Simulation summary

Al substituting for Mo (site 3 of 3) in a sheet of W2Mo3S2Se8 (1 in 6) was studied in SCAN+rVV10, where its ionization energy equals 5.22 eV.

tetragonal Ba₄SnS₅ (space group I4/m) was studied in HSE, where its median energy of the optical transitions equals 5.358 eV.

Within HISS, a neutral Ga-on-Y antisite in tetragonal YZn₆Ga₂ (space group P4/mmm) (36 atoms per supercell) is found to have a density of states within about 0.4 eV of the Fermi level of 0.196 states/eV per atom.

Within N12, a Ti substitutional on La in rhombohedral LaCu₃S₃ (space group R3̄) (1/4 substitution) is found to have a net spin moment of the cell of 1.001 μB and a largest spin moment on one atom of 0.829 μB.

rhombohedral Y₂Ir₃Rh (space group R3̄m) was studied in HSE, where its formation energy equals -0.89 eV/atom.

Within GGA-PBEsol, Zr3GaN (space group Cmcm) is found to have a formation energy of -1.17 eV/atom.

MgV2O6 (space group C2/m) was studied in DD-r2SCANH (remark: doubtful: this method may have relaxed the cell to another structure than the given one), where its theoretical widest gap near the Fermi level equals 5.207 eV and its theoretical gap between filled and empty levels equals 5.207 eV.

Within PET-OMAD-S (machine-learned potential), the (001) surface of tetragonal MgYGe (space group I4/mmm) (film thickness 7.6 Å) is found to have a surface energy of 0.85 J/m2.

A W substitutional on Mo (site 2 of 2) in triclinic Cu₃Mo₂O₉ (space group P1̄) (1/4 substitution) was studied in HSE, where its lattice constant a equals 7.375 Å, its lattice constant b equals 8.071 Å, its lattice constant c equals 8.251 Å, its mean distance from the doped site to its 4 nearest neighbours equals 1.769 Å and its change in volume per atom equals 0.310 %.

Within r²SCAN, the (001) surface of orthorhombic Sc₂ZnN (space group Cmcm) (film thickness 6.6 Å) is found to have a theoretical band gap of 0.00 eV.

Within r²SCAN, Sc2IrRu3As4 (space group C222) is found to have a density of 8.776 g/cm³, a mean distance to the nearest neighbour of 2.542 Å, a lattice constant a of 5.804 Å, a lattice constant b of 9.936 Å, a lattice constant c of 5.808 Å and a mean distance from Ru to its 4 nearest neighbours of 2.402 Å.

A Pd substitutional on Ni in cubic ErNi₄Cd (space group F4̄3m) (1/16 substitution) was studied in r²SCAN, where its density of states within about 0.4 eV of the Fermi level equals 0.909 states/eV per atom, its spin polarisation near the Fermi level equals -35.72 %, its net spin moment of the cell equals 14.33 μB and its largest spin moment on one atom equals 2.852 μB.

A S substitutional on O in rhombohedral Cs₃MoO₃F₃ (space group R3) (1/9 substitution) was studied in HSE, where its theoretical widest gap near the Fermi level equals 3.582 eV and its theoretical gap between filled and empty levels equals 3.582 eV.

Within GGA-PBEsol, tetragonal BeCd₂SeTe₂ (space group I4̄m2) is found to have a theoretical widest gap near the Fermi level of 0.943 eV and a theoretical gap between filled and empty levels of 0.943 eV.

Within LDA, the (112̄0) surface of rhombohedral CoPt₃Ni₃ (space group R3m) (film thickness 6.6 Å) is found to have a net magnetic moment of 0.70 μB/atom.

A neutral N vacancy in Zr4N (space group Pm-3m) (40-atom cell) was studied in vdW-DF-C09, where its density of states within about 0.4 eV of the Fermi level equals 0.912 states/eV per atom.

Within HSE, a neutral In vacancy in Au4In (space group C2/m) (30-atom cell, In-rich) (remark: doubtful: it includes the strain energy of another functional's geometry) is found to have a formation energy of 1.27 eV.

Within r²SCAN, a neutral H interstitial in Si11C3 (space group Cm) (42-atom cell) is found to have a density of states within about 0.4 eV of the Fermi level of 0.120 states/eV per atom.

The (112̄0) surface of rhombohedral silver chloride (space group R3m) (film thickness 10.4 Å) was studied in GGA-PBEsol (remark: doubtful: the cells may differ in a second way, such as a distortion that only some of them made, so their differences needn't come from the stated change), where its surface energy equals 0.05 J/m2.

The (110) surface of tetragonal Ir₃PtGa₄ (space group P4/mmm) (film thickness 4.1 Å) was studied in HISS, where its theoretical band gap equals 0.00 eV.

Within HSE, tetragonal Lu₅ScAl₂N (space group I4mm) is found to have a theoretical band gap of 0.00 eV.

A neutral vacant Pt site (3-fold site) in rhombohedral platinum sesquisulfide (space group R3̄m) (40 atoms per supercell) was studied in LDA, where its density of states within about 0.4 eV of the Fermi level equals 0.261 states/eV per atom.

Within WC, orthorhombic AuCu₅ (space group Cmmm) is found to have a density of states within about 0.2 eV of the Fermi level of 0.299 states/eV per atom.

A neutral In vacancy (site 3 of 8) in In8P3As5 (space group R3m) (48-atom cell, from the pure elements) was studied in AM05 (remark: doubtful: it includes the strain energy of another functional's geometry), where its formation energy equals 4.23 eV.

Within r²SCAN, a neutral vacant Ba site (site 2 of 2) in trigonal Ba₃Rh₂BiO₉ (space group P3̄m1) (30 atoms per supercell) (remark: doubtful: the moment doesn't fit the electron count, so bands are partly filled on this k-mesh) is found to have a theoretical gap between filled and empty levels of 0.000 eV.

Within SG4, Ti2TaCu6 (space group P6/mmm) is found to have a density of states within about 0.2 eV of the Fermi level of 0.511 states/eV per atom.

Within r2SCAN+rVV10, Na substituting for Ba in BaAgCrTe3 (space group P21/m) (1 in 4) (remark: doubtful: the moment doesn't fit the electron count, so bands are partly filled on this k-mesh) is found to have a net spin moment of the cell of 11.61 μB and a largest spin moment on one atom of 3.369 μB.

tetragonal MgCoSn (space group P4/nmm) was studied in r²SCAN (remark: doubtful), where its shear modulus (Hill average) equals 28.97 GPa, its Young's modulus (Hill average) equals 76.49 GPa, its elastic constant C11 equals 146.0 GPa, its elastic constant C12 equals 18.09 GPa, its elastic constant C13 equals 43.42 GPa and its elastic constant C33 equals 138.1 GPa.

Within WC, the (101) surface of Pd3ZnIn2 (space group P4/mmm) (12.0 Å film) (remark: doubtful: it includes the strain energy of another functional's geometry) is found to have a surface energy of 1.41 J/m2.

monoclinic Hf₃VSe₆Te₂ (space group Pm) was studied in r2SCAN+D3(BJ), where its formation energy equals -1.20 eV/atom.

Within r2SCAN+D3(BJ)-ATM, Cs substituting for Ba in Ba2IrO4 (space group I4/mmm) (25% Cs) is found to have a density of states within about 0.4 eV of the Fermi level of 0.556 states/eV per atom.

orthorhombic NiSbAs (space group Pmn2₁) was studied in GGA-PBEsol (remark: without LO-TO splitting), where its highest zone-center phonon frequency equals 268 cm-1.